With ωB97M-V//ωB97X-D3(BJ), we obtain for the product complex of the gas-phase ligand exchange Pt(MeCp)(CH3)3 + AlI3 → Pt(MeCp)(CH3)2I + Al(CH3)I2 (in the singlet electronic state) (remark: not checked against measurements) a relative enthalpy at 298 K (vs. separated reactants) of -90.1 kJ/mol.

Calculations on the encounter complex for gas-phase conversion of RuF5 and SiH2Cl2 into RuClF4 and SiH2ClF by ligand exchange (2S + 1 = 4) with ωB97M-V//ωB97X-D3(BJ) (remark: not checked against measurements) yield a relative enthalpy at 298 K (vs. separated reactants) of -85.7 kJ/mol.

Calculations on the reactant complex of the gas-phase insertion Ru(CH3)Cp(CO)2 + SiH2 → Ru(SiH2CH3)Cp(CO)2 (in the singlet electronic state) with r²SCAN-D4//ωB97X-D3(BJ) (remark: not checked against measurements) yield a relative enthalpy at 298 K (vs. separated reactants) of -73.0 kJ/mol.

Calculations on the pre-reactive complex for gas-phase ligand exchange between TaCl<sub>5</sub> and Al(C<sub>2</sub>H<sub>5</sub>)<sub>3</sub> to form Ta(C<sub>2</sub>H<sub>5</sub>)Cl<sub>4</sub> and Al(C<sub>2</sub>H<sub>5</sub>)<sub>2</sub>Cl (in the singlet electronic state) with ωB97M-V//ωB97X-D3(BJ) (remark: not checked against measurements) yield a relative enthalpy at 298 K (vs. separated reactants) of -38.9 kJ/mol.

Calculations on the reactant complex of the gas-phase protolysis TiI4 + H2O2 → Ti(OOH)I3 + HI (singlet) with PBE0-D3(BJ)//ωB97X-D3(BJ) (remark: not checked against measurements) yield a relative enthalpy at 298 K (vs. separated reactants) of -30.9 kJ/mol.

With r²SCAN-D4//ωB97X-D3(BJ), we obtain for the reactant complex (RC) for the ligand-exchange reaction TiBr<sub>4</sub> + SiH<sub>3</sub>N(CH<sub>3</sub>)<sub>2</sub> → Ti(N(CH<sub>3</sub>)<sub>2</sub>)Br<sub>3</sub> + SiH<sub>3</sub>Br in the gas phase (in the singlet electronic state) (remark: not checked against measurements) a relative enthalpy at 298 K (vs. separated reactants) of -25.5 kJ/mol.

With r²SCAN-D4//ωB97X-D3(BJ), we obtain for the reactant complex (RC) of the protolysis NbF<sub>5</sub>(g) + H<sub>2</sub>O<sub>2</sub>(g) → Nb(OOH)F<sub>4</sub>(g) + HF(g) (in the singlet electronic state) (remark: not checked against measurements) a relative enthalpy at 298 K (vs. separated reactants) of -72.9 kJ/mol.

Calculations on the reactant complex of the gas-phase protolysis TiCl4 + (CH3)2NNH2 → Ti(CH3N(CH3)NH)Cl3 + HCl (singlet) with PW6B95-D3(BJ)//ωB97X-D3(BJ) (remark: not checked against measurements) yield a relative enthalpy at 298 K (vs. separated reactants) of -73.1 kJ/mol.

With PW6B95-D3(BJ)//ωB97X-D3(BJ), we obtain for the exit-channel complex of the gas-phase BBr<sub>3</sub> + AlH(CH<sub>3</sub>)<sub>2</sub> → BHBr<sub>2</sub> + Al(CH<sub>3</sub>)<sub>2</sub>Br ligand exchange (in the singlet electronic state) (remark: not checked against measurements) a relative enthalpy at 298 K (vs. separated reactants) of -164.2 kJ/mol.

With ωB97M-V//ωB97X-D3(BJ), we obtain for the reactant complex of the gas-phase ligand exchange Ru(C2H5)Cp(CO)2 + AlH3 → RuH(C2H5)(CO)2 + AlH2Cp (in the singlet electronic state) (remark: not checked against measurements) a relative enthalpy at 298 K (vs. separated reactants) of -50.1 kJ/mol.

With PBE0-D3(BJ)//ωB97X-D3(BJ), we obtain for the exit-channel complex of the gas-phase Ga(C<sub>2</sub>H<sub>5</sub>)<sub>3</sub> + Al(CH<sub>3</sub>)<sub>3</sub> → Ga(C<sub>2</sub>H<sub>5</sub>)<sub>2</sub>(CH<sub>3</sub>) + Al(C<sub>2</sub>H<sub>5</sub>)(CH<sub>3</sub>)<sub>2</sub> ligand exchange (in the singlet electronic state) (remark: not checked against measurements) a relative enthalpy at 298 K (vs. separated reactants) of -67.0 kJ/mol.

With PW6B95-D3(BJ)//ωB97X-D3(BJ), we obtain for the product complex of the gas-phase ligand exchange Nb(CH3)3Cl2 + AlH3 → NbH(CH3)2Cl2 + AlH2(CH3) (singlet) (remark: not checked against measurements) a relative enthalpy at 298 K (vs. separated reactants) of -136.8 kJ/mol.

With ωB97M-V//ωB97X-D3(BJ), we obtain for an intermediate local minimum on the potential energy surface for the gas-phase addition MoO<sub>2</sub>Br<sub>2</sub> + BH<sub>3</sub> → MoH(O)(BH<sub>2</sub>O)Br<sub>2</sub> (S = 0, new bonds formed and old bonds not yet broken) (remark: not checked against measurements) a relative enthalpy at 298 K (vs. separated reactants) of -74.2 kJ/mol.

With PW6B95-D3(BJ)//ωB97X-D3(BJ), we obtain for an intermediate of the gas-phase ligand exchange Ru(EtCp)2 + Al(CH3)3 → Ru(EtCp)(CH3) + Al(EtCp)(CH3)2 (S = 0, new bonds formed and old bonds not yet broken) (remark: not checked against measurements) a relative enthalpy at 298 K (vs. separated reactants) of 119.2 kJ/mol.

Calculations on an intermediate of the gas-phase ligand exchange Ru(dmpd)2 + AlH3 → RuH(dmpd) + AlH2(dmpd) (singlet, with both the old and the new bonds; dmpd: 2,4-dimethylpentadienyl) with PBE0-D3(BJ)//ωB97X-D3(BJ) (remark: not checked against measurements) yield a relative enthalpy at 298 K (vs. separated reactants) of -105.1 kJ/mol.

Calculations on an intermediate of the gas-phase ligand exchange AlCl3 + Al(N(CH3)2)3 → Al(N(CH3)2)Cl2 + Al(N(CH3)2)2Cl (S = 0, new bonds formed and old bonds not yet broken) with PW6B95-D3(BJ)//ωB97X-D3(BJ) (remark: not checked against measurements) yield a relative enthalpy at 298 K (vs. separated reactants) of -208.0 kJ/mol.

With PBE0-D3(BJ)//ωB97X-D3(BJ), we obtain for the product complex of the gas-phase reaction Ru(C2H5)Cp(CO)2 + SiH(NH2)3 → RuH(C2H5)(CO)2 + Si(NH2)3(cyclo[CHCHCHCHCH]) (singlet; second reactant: a molecular model of a hydride on nitride; surface modeled: silicon nitride) (remark: not checked against measurements) a relative enthalpy at 298 K (vs. separated reactants) of 100.5 kJ/mol.

With ωB97M-V//ωB97X-D3(BJ), we obtain for the reactant complex of the gas-phase reaction CoCp(CO) + Si(OH)2(OSiH3)2 → CoH(OSi(OH)(OSiH3)2)Cp(CO) (triplet; second reactant: a molecular model of a geminal silanol; surface modeled: silica) (remark: not checked against measurements) a relative enthalpy at 298 K (vs. separated reactants) of -44.2 kJ/mol.

With PW6B95-D3(BJ)//ωB97X-D3(BJ), we obtain for the reactant complex of the gas-phase ligand exchange WH2Cp2 + Zn(C2H5)2 → WH(C2H5)Cp2 + ZnH(C2H5) (singlet) (remark: not checked against measurements) a relative enthalpy at 298 K (vs. separated reactants) of -47.7 kJ/mol.

With PW6B95-D3(BJ)//ωB97X-D3(BJ), we obtain for the pre-reactive complex for gas-phase ligand exchange between SiHCl<sub>3</sub> and AlI<sub>3</sub> to form SiHCl<sub>2</sub>I and AlClI<sub>2</sub> (in the singlet electronic state) (remark: not checked against measurements) a relative enthalpy at 298 K (vs. separated reactants) of -32.6 kJ/mol.

With PW6B95-D3(BJ)//ωB97X-D3(BJ), we obtain for the reactant complex of the gas-phase reaction HfCpCl3 + cyclo[NHSiH2NHSiH2] → Hf(NHSiH2NHSiH2Cl)CpCl2 (singlet; second reactant: a molecular model of a silazane ring of two Si; surface modeled: silicon nitride) (remark: not checked against measurements; a structure keeps a stray imaginary mode) a relative enthalpy at 298 K (vs. separated reactants) of -65.9 kJ/mol.

Calculations on the pre-reactive complex for gas-phase ligand exchange between TiF<sub>4</sub> and AlH(CH<sub>3</sub>)<sub>2</sub> to form TiHF<sub>3</sub> and Al(CH<sub>3</sub>)<sub>2</sub>F (in the singlet electronic state) with r²SCAN-D4//ωB97X-D3(BJ) (remark: not checked against measurements) yield a relative enthalpy at 298 K (vs. separated reactants) of -63.1 kJ/mol.

With r²SCAN-D4//ωB97X-D3(BJ), we obtain for the product complex of the gas-phase silylation Mo((CH3)3CN)2(N(CH3)2)2 + Si2H6 → Mo((CH3)3CN)2(N(CH3)2)(SiH3) + SiH3N(CH3)2 (singlet) (remark: not checked against measurements) a relative enthalpy at 298 K (vs. separated reactants) of -29.3 kJ/mol.

Calculations on an intermediate species in the vapor-phase ligand exchange of IrF<sub>6</sub> with Al(CH<sub>3</sub>)<sub>3</sub> producing Ir(CH<sub>3</sub>)F<sub>5</sub> and Al(CH<sub>3</sub>)<sub>2</sub>F (quartet, whose only reacting bonds are the old Ir-F and the new Al-F) with r²SCAN-D4//ωB97X-D3(BJ) (remark: not checked against measurements; strong spin-orbit coupling is left out) yield a relative enthalpy at 298 K (vs. separated reactants) of -189.9 kJ/mol.